{"compound": "BeMgCd4S2Se4", "space_group": "#8", "method": "optB86b-vdW", "remark": "doubtful: it includes the strain energy of another functional's geometry", "energy of mixing from Cd2BeSSe2 and Cd2MgSSe2 in the P3m1 structure [meV/atom]": -1.235}